Computed values

When Sn replacing Sb (Sn$_{\mathrm{Sb}}$) in zinc-blende gallium(III) antimonide (in the q = -1 charge state) is calculated with r²SCAN, the shortest Sn–Ga distance around Sn (×4) is 2.60 Å and the force constant k of the Sn–Ga stretch (4 nearest Ga atoms) is 6.3 eV/Å².